First-principles data

| formula | case | method | remark | log10 of the uptake rate on Ru(0001) over that on dried SiO2 (150 °C) |
|---|---|---|---|---|
| bare Ru(0001) versus dried amorphous SiO2, with strained, exposed Si and 1.4 free OH per nm² | initial uptake of tricarbonyl(trimethylenemethane)ruthenium after the inhibitor aniline (100 Pa; a full layer wherever it stays), precursor supplied at 10 Pa | transition-state theory on r2SCAN+rVV10 (no better than guessing on published processes) | this method missed its lab check on sticking probabilities; first steps on ideal surfaces, not a film's selectivity; one patch of a glass that a learned potential made; the slab has a lower form; this approach missed its lab check on selectivity; uptake on Ru(0001) may be too high; uptake on dried SiO2 may be too high | 12.1 |